Simulation summary

## cubic AlAs(110)/tetragonal Ga₂AsP(100) [zincblende (110)] interface, coincidence cell 3
r²SCAN+rVV10 results
remark: this method missed its lab check
valence band offset E_v(AlAs) − E_v(Ga₂AsP): -0.33 eV
conduction band offset E_c(AlAs) − E_c(Ga₂AsP): -0.05 eV

## hexagonal MoS₂(0001)/cubic Si(100) interface
r²SCAN+rVV10 with HSE06 band edges results
valence band offset E_v(MoS₂) − E_v(Si): -0.23 eV
conduction band offset E_c(MoS₂) − E_c(Si): 0.10 eV

## hexagonal BeO(101̄0)/cubic Ir(100)
r²SCAN+rVV10 results
remark: an idealized interface; this method failed its lab check
inverse interfacial capacitance density at fixed ionic positions: -0.8 m²/F
excess equivalent oxide thickness Δt_eq at fixed ionic positions: -0.3 Å

## Cmcm Pd3Te2(010) on F-43m AlP(110)
r²SCAN+rVV10 with HSE06 band edges results
remark: this method failed a lab check: a barrier's change between two metals on one substrate
n-SBH: 0.96 eV
p-SBH: 1.30 eV

## crystalline NbZn gate on a-HfSiO₄, with 2 O/nm² at the interface
r²SCAN results
remark: a learned potential made the glass; this method failed its lab check
EWF: 4.214 eV

## monolayer Mo₀.₇₅W₀.₂₅S₂ stacked on monolayer PtSe₂
r²SCAN+rVV10 results
binding energy per unit area: 15.94 meV/Å²
interlayer distance: 3.402 Å
interface dipole Δ: 0.048 eV

## rhombohedral B₁₃C₂(011̄2)/monoclinic La₂Si₂O₇(011)
r²SCAN+rVV10 results
remark: this method failed a lab check: work of separation
W_sep: 1.73 J m⁻²

## OsB₂/3C-SiC(100) interface
r²SCAN with HSE06 band edges results
remark: this method failed its lab check
n-SBH: 0.50 eV
p-SBH: 1.72 eV

## VSi₂/diamond(110) interface
r²SCAN with HSE06 band edges results
remark: this method failed its lab check
n-SBH: 4.36 eV
p-SBH: 0.94 eV

## trigonal CaMg₂N₂(101̄1)/monoclinic ZnWO₄(010) interface
r²SCAN+rVV10 with HSE06 band edges results
valence band offset E_v(CaMg₂N₂) − E_v(ZnWO₄): 3.54 eV
conduction band offset E_c(CaMg₂N₂) − E_c(ZnWO₄): 2.50 eV

## ZrC/GaN(101̄0) interface
r²SCAN results
interface energy E_int: 1.11 J m⁻²

## tetragonal Ca₂ZnN₂(001)/hexagonal InN(101̄0) interface
r²SCAN+rVV10 with HSE06 band edges results
valence band offset E_v(Ca₂ZnN₂) − E_v(InN): 0.98 eV
conduction band offset E_c(Ca₂ZnN₂) − E_c(InN): 1.89 eV

## tetragonal CdSiAs₂(110)/zinc-blende BeTe(110) interface
r²SCAN+rVV10 with dielectric-dependent hybrid r²SCAN band edges results
remark: not checked against measurements
valence band offset E_v(CdSiAs₂) − E_v(BeTe): 0.20 eV
conduction band offset E_c(CdSiAs₂) − E_c(BeTe): -0.99 eV

## ZrCr₂/3C-SiC(100) interface
r²SCAN with HSE06 band edges results
remark: this method failed its lab check
n-SBH: 0.65 eV
p-SBH: 1.57 eV

## AgMg(110) deposited on ZrO₂(210) (polar orthorhombic hafnia type)
r²SCAN+rVV10 results
remark: this method failed a lab check: a work of adhesion's change between two substrates
W_sep: 1.37 J m⁻²
work of adhesion W_ad (at most 2γ_metal): 1.37 J m⁻²
equilibrium wetting angle θ_eq: 75 degrees

## Ru(0001) deposited on TaN-terminated TaN(101̄1) (tungsten carbide type)
r²SCAN+rVV10 results
W_sep: 4.10 J m⁻²
work of adhesion W_ad (at most 2γ_metal): 4.10 J m⁻²
equilibrium wetting angle θ_eq: 75 degrees
interfacial distance: 2.07 Å

## a-Sc₀.₉B₀.₁O₁.₅/GaSb interface
dielectric-dependent PBE0 results
remark: a learned potential made the glass; this method failed its lab check
calculated dielectric film band gap (E_g): 6.049 eV

## tetragonal TiAl(001)/orthorhombic Ba₂PdF₆(100)
r²SCAN+rVV10 results
shortest nearest-neighbor distance across the interface: 1.92 Å
interface dipole Δ: -0.41 eV

## crystalline Ru₃Rh gate on a-ZrO₂, with 2 O/nm² at the interface
r²SCAN with HSE06 band edges results
remark: a learned potential made the glass; doubtful
p-SBH: 3.133 eV

## 1L-antimonene in contact with VS₂
r²SCAN+rVV10 with HSE06 band edges results
remark: this method failed a lab check: a barrier's change between two contacts, against spectra
n-SBH: 1.427 eV
p-SBH: 0.042 eV

## Ti3Ir on 3C-SiC(001)
r²SCAN with HSE06 band edges results
remark: this method failed its lab check
n-SBH: 0.23 eV
p-SBH: 1.99 eV

## Fm-3m PbF2(110) on Fd-3m Co3O4(110)
r²SCAN+rVV10 results
W_sep: 1.18 J m⁻²
shortest nearest-neighbor distance across the interface: 1.91 Å
interface dipole Δ: -1.39 eV

## Sc in place of Ni at the interface of NiGe(010) on Ge(001), 1.55×10¹⁴ per cm²
HSE results
remark: another sort of site lies lower; a lone dopant may differ; an idealized interface; the same calculation in r2SCAN failed its lab check
Φ_Bn: 0.48 eV
hole barrier height: 0.27 eV

## RhSi/AlAs(110) interface
r²SCAN with HSE06 band edges results
remark: this method failed a lab check: a barrier's change between two contacts on one III–V crystal; this method failed a lab check: a barrier's change between two nitrides or other such compounds on Si or Ge
n-SBH: 0.92 eV
p-SBH: 1.08 eV